compound; symmetry; method; result
Ba2ZnGeO; P21/m; r2SCAN+rVV10; "electron DOS mass mde 1.7 m_0; effective conduction band density of states (300 K) 5.4e+19 cm^-3; spacing of the two lowest CBs 0.00 eV; effective mass of a hole (m*h) 0.31 m_0; density-of-states mass md* for holes 1.2 m_0; VB effective density of states at 300 K 3.1e+19 cm^-3"
IrNdH6; R-3m, No. 166; r2SCAN meta-GGA; "electron DOS mass mde 4.0 m_0; effective conduction band density of states (300 K) 2e+20 cm^-3; spacing of the two lowest CBs 1.21 eV; effective mass of a hole (m*h) 0.43 m_0; density-of-states mass md* for holes 0.81 m_0; VB effective density of states at 300 K 1.8e+19 cm^-3"
Sm2Te2S; Cmcm, No. 63; r2SCAN+rVV10; "electron DOS mass mde 0.47 m_0; effective conduction band density of states (300 K) 8e+18 cm^-3; spacing of the two lowest CBs 0.64 eV; effective mass of a hole (m*h) 0.43 m_0; density-of-states mass md* for holes 0.42 m_0; VB effective density of states at 300 K 6.9e+18 cm^-3"
PaAcSr2As4; P2/m, No. 10; r2SCAN+rVV10; "electron DOS mass mde 0.64 m_0; effective conduction band density of states (300 K) 1.3e+19 cm^-3; spacing of the two lowest CBs 0.07 eV; effective mass of a hole (m*h) 0.47 m_0; density-of-states mass md* for holes 0.53 m_0; VB effective density of states at 300 K 9.7e+18 cm^-3"
UCrRa2O6; Fm-3m, No. 225; r2SCAN+U; "electron DOS mass mde 5.4 m_0; effective conduction band density of states (300 K) 3.2e+20 cm^-3; spacing of the two lowest conduction bands in the spin channel of the CBM 0.00 eV; opposite-spin CB edge relative to the overall CB minimum 0.16 eV; density-of-states mass md* for holes 29 m_0; VB effective density of states at 300 K 3.9e+21 cm^-3"
Cm2PoS2; P-3m1, No. 164; r2SCAN+rVV10; "electron DOS mass mde 1.9 m_0; effective conduction band density of states (300 K) 6.4e+19 cm^-3; spacing of the two lowest conduction bands in the spin channel of the CBM 0.30 eV; effective mass of a hole (m*h) 1.1 m_0; density-of-states mass md* for holes 1.9 m_0; VB effective density of states at 300 K 6.5e+19 cm^-3"
MoZrMgO6; P42nm, No. 102; r2SCAN meta-GGA; "electron DOS mass mde 4.7 m_0; effective conduction band density of states (300 K) 2.6e+20 cm^-3; spacing of the two lowest CBs 0.14 eV; effective mass of a hole (m*h) 2.1 m_0; density-of-states mass md* for holes 2.1 m_0; VB effective density of states at 300 K 7.7e+19 cm^-3"
CdCu2SrF8; I-4, No. 82; r2SCAN meta-GGA; "electron DOS mass mde 9.5 m_0; effective conduction band density of states (300 K) 7.4e+20 cm^-3; spacing of the two lowest conduction bands in the spin channel of the CBM 2.83 eV; opposite-spin CB edge relative to the overall CB minimum 0.17 eV; effective mass of a hole (m*h) 34 m_0; density-of-states mass md* for holes 20 m_0"
C15H10BF2N3O2; P-1, No. 2; r2SCAN+rVV10; "electron DOS mass mde 3.9 m_0; effective conduction band density of states (300 K) 2e+20 cm^-3; spacing of the two lowest CBs 0.02 eV; effective mass of a hole (m*h) 6.7 m_0; density-of-states mass md* for holes 8.9 m_0; VB effective density of states at 300 K 6.7e+20 cm^-3"
AcV3(BO3)4; R3; r2SCAN+U; "electron DOS mass mde 20 m_0; effective conduction band density of states (300 K) 2.3e+21 cm^-3; spacing of the two lowest conduction bands in the spin channel of the CBM 0.00 eV; opposite-spin CB edge relative to the overall CB minimum 1.18 eV; effective mass of a hole (m*h) 15 m_0; density-of-states mass md* for holes 13 m_0"
Al2Na2SeS3; C2, No. 5; r2SCAN meta-GGA; "electron DOS mass mde 0.29 m_0; effective conduction band density of states (300 K) 4e+18 cm^-3; spacing of the two lowest CBs 0.32 eV; effective mass of a hole (m*h) 2.1 m_0; density-of-states mass md* for holes 2.7 m_0; VB effective density of states at 300 K 1.1e+20 cm^-3"
PmBN2; R-3c, No. 167; r2SCAN meta-GGA; "electron DOS mass mde 1.1 m_0; effective conduction band density of states (300 K) 3e+19 cm^-3; spacing of the two lowest CBs 0.00 eV; effective mass of a hole (m*h) 1.4 m_0; density-of-states mass md* for holes 3.6 m_0; VB effective density of states at 300 K 1.7e+20 cm^-3"
C13H10ClI2N; C2/c, No. 15; r2SCAN+rVV10; "electron DOS mass mde 3.6 m_0; effective conduction band density of states (300 K) 1.7e+20 cm^-3; spacing of the two lowest CBs 0.11 eV; effective mass of a hole (m*h) 2.9 m_0; density-of-states mass md* for holes 8.4 m_0; VB effective density of states at 300 K 6.1e+20 cm^-3"
Np2PaNa3N6; C2/m, No. 12; r2SCAN meta-GGA; "electron DOS mass mde 8.7 m_0; effective conduction band density of states (300 K) 6.5e+20 cm^-3; spacing of the two lowest conduction bands in the spin channel of the CBM 0.00 eV; opposite-spin CB edge relative to the overall CB minimum 0.49 eV; effective mass of a hole (m*h) 5.7 m_0; density-of-states mass md* for holes 5.0 m_0"
Sn2PtRuTa2; I-42d, No. 122; r2SCAN meta-GGA; "electron DOS mass mde 0.75 m_0; effective conduction band density of states (300 K) 1.6e+19 cm^-3; spacing of the two lowest CBs 0.00 eV; effective mass of a hole (m*h) 1.2 m_0; density-of-states mass md* for holes 4.1 m_0; VB effective density of states at 300 K 2.1e+20 cm^-3"
H2BOF3·H2O; P21/c, No. 14; r2SCAN+rVV10; "electron DOS mass mde 0.58 m_0; effective conduction band density of states (300 K) 1.1e+19 cm^-3; spacing of the two lowest CBs 1.91 eV; effective mass of a hole (m*h) 9.0 m_0; density-of-states mass md* for holes 13 m_0; VB effective density of states at 300 K 1.1e+21 cm^-3"
K3Y3TiSe8; R-3m; r2SCAN+rVV10; "electron DOS mass mde 2.7 m_0; effective conduction band density of states (300 K) 1.1e+20 cm^-3; spacing of the two lowest CBs 0.04 eV; effective mass of a hole (m*h) 0.67 m_0; density-of-states mass md* for holes 1.6 m_0; VB effective density of states at 300 K 4.9e+19 cm^-3"
Cs2GeB4S9; C2, No. 5; r2SCAN+rVV10; "electron DOS mass mde 1.4 m_0; effective conduction band density of states (300 K) 4.2e+19 cm^-3; spacing of the two lowest CBs 0.36 eV; effective mass of a hole (m*h) 2.5 m_0; density-of-states mass md* for holes 2.4 m_0; VB effective density of states at 300 K 9.1e+19 cm^-3"
Ru2PtBa6O12Cl2; P-3m1, No. 164; r2SCAN meta-GGA; "electron DOS mass mde 5.7 m_0; effective conduction band density of states (300 K) 3.4e+20 cm^-3; spacing of the two lowest conduction bands in the spin channel of the CBM 0.03 eV; effective mass of a hole (m*h) 8.3 m_0; density-of-states mass md* for holes 9.0 m_0; VB effective density of states at 300 K 6.8e+20 cm^-3"
Sr2GeO4; Ama2, No. 40; r2SCAN meta-GGA; "electron DOS mass mde 0.41 m_0; effective conduction band density of states (300 K) 6.6e+18 cm^-3; spacing of the two lowest CBs 1.75 eV; effective mass of a hole (m*h) 1.4 m_0; density-of-states mass md* for holes 1.9 m_0; VB effective density of states at 300 K 6.8e+19 cm^-3"
MnKBrCl2; P4/mmm, No. 123; r2SCAN+U+rVV10; "electron DOS mass mde 1.3 m_0; effective conduction band density of states (300 K) 3.6e+19 cm^-3; spacing of the two lowest conduction bands in the spin channel of the CBM 0.22 eV; effective mass of a hole (m*h) 1.9 m_0; density-of-states mass md* for holes 7.4 m_0; VB effective density of states at 300 K 5.1e+20 cm^-3"
Nb3Tl2Br9; C2/m, No. 12; r2SCAN+rVV10; "electron DOS mass mde 12 m_0; effective conduction band density of states (300 K) 1e+21 cm^-3; spacing of the two lowest CBs 0.00 eV; effective mass of a hole (m*h) 3.9 m_0; density-of-states mass md* for holes 3.3 m_0; VB effective density of states at 300 K 1.5e+20 cm^-3"
ScAgS2; C2/m, No. 12; r2SCAN meta-GGA; "electron DOS mass mde 1.6 m_0; effective conduction band density of states (300 K) 5e+19 cm^-3; spacing of the two lowest CBs 0.14 eV; effective mass of a hole (m*h) 0.41 m_0; density-of-states mass md* for holes 0.47 m_0; VB effective density of states at 300 K 8e+18 cm^-3"
HfCs2Cl4F2; C2/m, No. 12; r2SCAN+rVV10; "electron DOS mass mde 5.1 m_0; effective conduction band density of states (300 K) 2.9e+20 cm^-3; spacing of the two lowest CBs 0.90 eV; effective mass of a hole (m*h) 2.3 m_0; density-of-states mass md* for holes 3.6 m_0; VB effective density of states at 300 K 1.7e+20 cm^-3"
Li3AlMo2O6(AsO4)2; P-1; r2SCAN meta-GGA; "electron DOS mass mde 4.8 m_0; effective conduction band density of states (300 K) 2.7e+20 cm^-3; spacing of the two lowest CBs 0.07 eV; effective mass of a hole (m*h) 4.9 m_0; density-of-states mass md* for holes 7.5 m_0; VB effective density of states at 300 K 5.1e+20 cm^-3"
Na3OsO4; P2/c; r2SCAN meta-GGA; "electron DOS mass mde 13 m_0; effective conduction band density of states (300 K) 1.1e+21 cm^-3; spacing of the two lowest conduction bands in the spin channel of the CBM 0.00 eV; effective mass of a hole (m*h) 7.1 m_0; density-of-states mass md* for holes 16 m_0; VB effective density of states at 300 K 1.6e+21 cm^-3"
monoclinic Bi2Te4O11; -; r2SCAN meta-GGA; "electron DOS mass mde 2.4 m_0; effective conduction band density of states (300 K) 9.4e+19 cm^-3; spacing of the two lowest CBs 0.00 eV; effective mass of a hole (m*h) 5.9 m_0; density-of-states mass md* for holes 5.6 m_0; VB effective density of states at 300 K 3.3e+20 cm^-3"
stillwellite-type PrGeBO5; P31, No. 144; r2SCAN meta-GGA; "electron DOS mass mde 0.52 m_0; effective conduction band density of states (300 K) 9.5e+18 cm^-3; spacing of the two lowest CBs 1.04 eV; effective mass of a hole (m*h) 3.0 m_0; density-of-states mass md* for holes 9.9 m_0; VB effective density of states at 300 K 7.8e+20 cm^-3"
VTiO4; C2221, No. 20; r2SCAN+U; "electron DOS mass mde 1.1 m_0; effective conduction band density of states (300 K) 2.8e+19 cm^-3; spacing of the two lowest conduction bands in the spin channel of the CBM 1.29 eV; opposite-spin CB edge relative to the overall CB minimum 0.83 eV; effective mass of a hole (m*h) 1.3 m_0; density-of-states mass md* for holes 0.97 m_0"
SnCs2Te4; Pnma, No. 62; r2SCAN+rVV10; "electron DOS mass mde 0.98 m_0; effective conduction band density of states (300 K) 2.4e+19 cm^-3; spacing of the two lowest CBs 0.27 eV; effective mass of a hole (m*h) 1.3 m_0; density-of-states mass md* for holes 2.4 m_0; VB effective density of states at 300 K 9.1e+19 cm^-3"
C3H10NO5P; P21/c, No. 14; r2SCAN+rVV10; "electron DOS mass mde 5.1 m_0; effective conduction band density of states (300 K) 2.9e+20 cm^-3; spacing of the two lowest CBs 0.00 eV; effective mass of a hole (m*h) 10 m_0; density-of-states mass md* for holes 14 m_0; VB effective density of states at 300 K 1.3e+21 cm^-3"
Cs2KMg2Br7; I4/mmm; r2SCAN+rVV10; "electron DOS mass mde 0.46 m_0; effective conduction band density of states (300 K) 7.7e+18 cm^-3; spacing of the two lowest CBs 0.82 eV; effective mass of a hole (m*h) 4.9 m_0; density-of-states mass md* for holes 13 m_0; VB effective density of states at 300 K 1.2e+21 cm^-3"